DFT results

Calculations on CrIr3 in Pm-3m with LDA yield an average volume per atom of 13.1 Å³/atom.